Simulation summary

Task: estimate the r²SCAN result for cubic silver copper iodide AgCu3I4 (P-43m).
Answer: density ρ 5.73 g/cm³, E_compound − E_competing phases 29 meV/atom and cohesive energy of the solid 2.66 eV/atom